First-principles data

Sn on Ge's site next to interstitial H in diamond-cubic Ge (space group Fd-3m) (at the measured lattice, charge -1, C3v symmetry) was studied in GGA-PBEsol (remark: the cell may be too small), where its H–Ge bond length at the defect (64-site supercell, single k-point) equals 1.671 Å.